[ωB97X-D3(BJ)] pre-reaction adduct of MoO2I2 and HN(CH3)2 on the gas-phase protolysis path yielding MoO2(N(CH3)2)I + HI, multiplicity: singlet: H-I distance (bond that the reaction forms) = 2.78 Å, H-I Mayer bond order (bond that the reaction forms) = 0.03